Compound; System; Theory; Remark; Result
pristine GaN (10-10) facet; "surface Ga atom (bonded to 3 N, and to O of the adsorbate; level with the adsorbate-free surface's top heavy atom) beside intact adsorbed AlMe2(OiPr), coverage 1.01 per nm²"; PBEsol ΔSCF on r2SCAN+rVV10 geometries; "its lab check passed, but had no case like this; its calibration, in a metal, may not carry over; at best metastable, as a reacted form is lower"; Ga 2p3/2 BE (vs. E_vac of the adsorbate-free surface, one-point calibration to experiment) 1121.64 eV
Ru(0001) fully covered with fcc-site H; Ga atom (bonded to 3 Cl, and to Ru of the surface) of intact adsorbed GaCl3, coverage 0.99 per nm²; r2SCAN ΔSCF on r2SCAN+rVV10 geometries; "its lab check passed, but had no case like this; its calibration, in a metal, may not carry over"; binding energy of the Ga 2p3/2 photoemission line (zero at the Fermi level, calibrated using one measured line) 1116.81 eV
clean β-Ga2O3(010) surface; "surface Ga atom (bonded to 3 O, and to F of the adsorbate; 0.1 Å below the adsorbate-free surface's top heavy atom) beside reacted hexafluorobutadiene (split into F (on Ga) and C4F5 (on Ga and O)), coverage 0.73 per nm²"; r2SCAN ΔSCF on r2SCAN+rVV10 geometries; "its lab check passed, but had no case like this; the surface is metastable, as it has a lower form; its calibration, in a metal, may not carry over; other products may be lower"; Ga 2p3/2 BE (vs. E_vac of the adsorbate-free surface, one-point calibration to experiment) 1123.17 eV
pristine GaAs (110) facet; "surface Ga atom (bonded to 2 As, and to 2 O of the adsorbate; 0.3 Å below the adsorbate-free surface's top heavy atom) beside intact adsorbed RuO4, coverage 0.74 per nm²"; PBEsol ΔSCF on r2SCAN+rVV10 geometries; "its lab check passed, but had no case like this; partly dissociated, with a bond stretched by over 18%; its calibration, in a metal, may not carry over; a bond of the surface opens"; Ga 2p3/2 BE (vs. E_vac of the adsorbate-free surface, one-point calibration to experiment) 1121.59 eV
pristine MgO (100) facet; Ga atom (bonded to 3 C, and to O of the surface) of intact adsorbed GaEt3, coverage 0.71 per nm²; r2SCAN ΔSCF on r2SCAN+rVV10 geometries; "its lab check passed, but had no case like this; its calibration, in a metal, may not carry over"; Ga 2p3/2 BE (vs. E_vac of the adsorbate-free surface, one-point calibration to experiment) 1120.68 eV
AlN(0001), with three F for every four top Al atoms; Ga atom (bonded to 3 C, and to F of the surface) of intact adsorbed GaMe3, coverage 1.00 per nm²; r2SCAN ΔSCF on r2SCAN+rVV10 geometries; "its lab check passed, but had no case like this; the slab has an unscreened polarization field; the slab's own field lowers the top's lines by roughly 0.55 eV against the substrate's; its calibration, in a metal, may not carry over; at best metastable, as a reacted form is lower; a bond of the surface opens"; Ga 2p3/2 BE (vs. E_vac of the adsorbate-free surface, one-point calibration to experiment) 1123.75 eV